DFT results

At the optB88-vdW level, cubic RuAl2 (110) (No. 225) (6.1 Å thick layer) (remark: doubtful: it includes the strain energy of another functional's geometry) shows a surface energy of 1.55 J/m^2.

According to GGA-PBEsol, monoclinic Ni3Pt2 (100) (No. 12) (3.7 Å thick layer) (remark: doubtful: it includes the strain energy of another functional's geometry) has a surface energy of 2.84 J/m^2.